DFT results

compound; symmetry; case; theory; remark; result
the gas-phase reaction Mo(nPr)Cl5 → MoCl5 + nPr; -; -; a collision-limit estimate on PBE0-D3(BJ); "not checked against measurements; at the collision or kT/h limit"; "common logarithm of an upper bound on the high-pressure-limit rate constant in s⁻¹ at 200 °C 13.0; common logarithm of an upper bound on the high-pressure-limit rate constant in s⁻¹ at 300 °C 13.1"
gaseous ZnCpEt⁺; -; doublet, rearranged, cation of: (cyclopentadienyl)(ethyl)zinc; ωB97X-D3(BJ); -; zero-point energy 3.997 eV
SiCl* → Cl* + Si* on Si-terminated PtSi(011) (b < a < c setting); -; -; harmonic transition-state theory on RPBE//rev-vdW-DF2; -; "lg(k_fwd/s⁻¹) at 200 °C 7.8; lg(k_fwd/s⁻¹) at 300 °C 8.6; lg(k_fwd/s⁻¹) at 400 °C 9.2; log10 of the reverse rate coefficient in s⁻¹ per surface site at 300 °C, for unit coverages of the reacting species 5.4"
pseudomorphic Cu on Rh(110); -; -; r2SCAN+rVV10; "this method missed its lab check on wetting; the slab's magnetism may be an artefact"; "differential formation energy per atom of monolayer 1, unstrained bulk metal reference (wetting if negative) -0.34 eV; layer 2 addition energy per atom, relative to the equilibrium bulk metal -0.03 eV; layer 3 addition energy per atom, relative to the equilibrium bulk metal 0.07 eV; surface energy change Δγ at 1 ML, with the film metal referenced to its bulk -0.54 J/m^2; per-atom atomization energy of the first adsorbed monolayer, to free atoms and the bare substrate 4.48 eV; overlayer-to-subsurface energy difference per atom, E_sub − E_surf, for the first ML capped by one substrate layer 0.53 eV"
hydroxylated (010) face of beta-Ga₂O₃, bearing 5.8 terminal and 5.8 bridging OH per square nanometer, onto which 1.5 HCl per square nanometer have been adsorbed; -; 1.37 nm² cell; r2SCAN+rVV10; -; "Ev of the slab's upper half relative to E_vac -7.03 eV; conduction band minimum of the slab's upper half relative to vacuum -3.53 eV"
amorphous phase of In-Ga-Zn-O with 1:2:1 cation stoichiometry; -; "O atom (bonded to 3 Ga; 2.99 Å from the defect) at an O vacancy holding one H (charge +1; as H on metal; the missing O was bonded to 1 In, 1 Ga and 1 Zn; nearest metals Ga at 1.8 Å, In at 2.1 Å, Zn at 2.5 Å, Ga at 2.8 Å and Zn at 3.4 Å)"; r2SCAN; "such values missed their lab check; a learned potential made the glass"; "¹⁷O C_Q 4.24 MHz; quadrupole asymmetry parameter η 0.42"
single oxygen vacancy with an added NH unit near the amorphous Al₂O₃/amorphous InGa₃Zn₂O₈ heterointerface; -; 0.7 Å into the amorphous Al2O3 from interface 1; TASK; "one site in one model; shallow levels aren't counted; includes a wider rearrangement of the stack"; "stable defect charge at EF − EV = 0, with EV that of a-InGa₃Zn₂O₈ 2 e; stable charge q with the Fermi energy at the amorphous InGa₃Zn₂O₈ conduction-band edge 0.00 e"
Li₂AuIn; F4̄3m; -; r2SCAN; not checked against measurements; In p-state weight in the summed PDOS at EF 65 %
one Pt atom filling a single Nb vacancy 1.2 Å beneath the Si-terminated (101̄2) facet of NbSi₂; -; -; r2SCAN+rVV10 on rescaled rev-vdW-DF2 geometries; the same calculation in rev-vdW-DF2 missed its lab check on pure metals; "E_sub (Pt replacing Nb, solid Pt and Nb as references) 0.26 eV; energy change on moving the impurity to this site from an equivalent site 4.1 Å below the surface -1.39 eV"
amorphous InGaZnO4 of low density (5.53 g/cm³); -; "O atom (bonded to 2 In and 2 Zn; to 2 In and 1 Zn without the defect; 3.33 Å from the defect) at an O vacancy (charge +2; the missing O was bonded to 2 In and 1 Ga; nearest metals In at 2.1 Å, In at 2.5 Å, Ga at 2.6 Å, Ga at 3.2 Å and Zn at 3.6 Å)"; HSE06 on r2SCAN geometries; "such values missed their lab check; a learned potential made the glass; includes a lasting rearrangement of the glass"; ¹⁷O C_Q 3.06 MHz
amorphous HfO2 with 6.7 OH per nm²; -; "reaction O-H* + HfCl4 → O-HfCl3* + HCl at a full inhibitor layer of bis(dimethylamino)dimethylsilane (bound by SiMe2(NMe2)2 + H* → SiC4H12N* + C2H7N; 1.7 per nm²), 1.19 nm² cell, gas at 10 Pa"; transition-state theory on r2SCAN+rVV10; "not checked against measurements; one patch of a glass that a learned potential made; with estimated vibrations"; "Arrhenius parameter Ea for the rate constant from the adsorbed state at 250 °C 1.46 eV; base-10 logarithm of the Arrhenius A factor for reaction from the adsorbed precursor state in s⁻¹ at 250 °C 13.1; decadic logarithm of the rate coefficient in s⁻¹ for reaction out of the adsorbed state at 250 °C -0.9; log10 of the probability of reaction per gas-surface collision at 250 °C 0.0"
Si adatom on the Si/Zr-terminated (001) surface of C49 ZrSi₂; -; ideal cut; RPBE + transition-state theory with r2SCAN vibrations; "the same calculation in r2SCAN missed its lab check on pure metals' adatoms; this ideal face wouldn't be stable in equilibrium"; lg D_defect (D in cm²/s, 300 °C, along [100]) -5.9